Computed values

Within r²SCAN+rVV10, from the optical spectrum, tetragonal BaPt2Sb2 (space group #129) is found to have a plasma frequency of the Drude term of 4.32 eV.

Within r2SCAN meta-GGA, GaHfF7 (space group C2/m) is found to have a calculated min. direct gap of 7.04 eV.

hexagonal sodium hydride (NaH) (space group #194) (carriers: holes) was studied in PBEsol, with the gap widened to HSE06's, where its high-frequency dielectric constant with the band gap corrected to the HSE06 value equals 2.9 and its static relative permittivity εr with the bandgap opened to match HSE06 equals 9.6.

Within r²SCAN, averaged at 300 K, CuGa2Ge2P5 (space group C2) is found to have an average hole effective mass of 0.31 m₀.

Within phonons alone in r²SCAN, at 300 K, PtPb (space group P63/mmc) is found to have an electronic mean free path ℓ at T = 300 K calculated with r²SCAN of 7.3 nm.

Within r²SCAN+rVV10, tetragonal Li4SrN2 (space group #141) is found to have a ρ_calc of 2.48 g/cm3, a decomposition energy (negative if stable) of -14 meV/atom and a cohesive energy per atom of 3.13 eV per atom.

trigonal Cs2PdC2 (space group #164) was studied in r2SCAN meta-GGA, where its net magnetization equals 0.00 μ_B/atom.

Within r²SCAN+rVV10, quasi-harmonic to first order, orthorhombic Zr2BN (space group #63) is found to have a mean linear thermal expansion coefficient at 300 K from r2SCAN of 5.5 ppm/°C, an average linear thermal expansion coefficient from 300 to 1000 K calculated with r2SCAN of 6.7 ppm/°C and an average Grüneisen parameter at 300 K (r2SCAN) of 1.39.

Zn2As3Br (space group C2/c) was studied in HSE06 hybrid DFT, where its ΔHf equals -0.40 eV per atom.

Within r²SCAN+rVV10, trigonal Ca3Cu2Be2As4 (space group #164) is found to have an average volume per atom of 18.9 A^3/atom.

hexagonal LiSnP (space group #186) was studied in LAK, where its ρ_calc equals 3.52 g/cm3.

Within HSE06+D3, CuI (space group P4/nmm) is found to have a net magnetization of 0.00 μ_B/atom.